DFT results

- AsKSn (space group P63mc), Va_K (q = 0) center, 24-atom cell, from the pure elements: MACE-MPA-0 (machine-learned potential) defect formation energy 1.24 eV
- cuprite-type silver(I) oxide, Va_Ag (q = 0) center, 24-atom cell, Ag-rich: SevenNet-l3i5+D3(BJ) (machine-learned potential) defect formation energy 0.41 eV
- Ge3SiSn2 (space group Imm2): PBE (remark: doubtful: it includes the strain energy of another functional's geometry) heat of formation 0.10 eV/atom
- Mo5Nb, (100)-cut slab, about 8 Å thick ({111} on the underlying cubic axes), with Ta for the outermost Mo: PBE work function 3.75 eV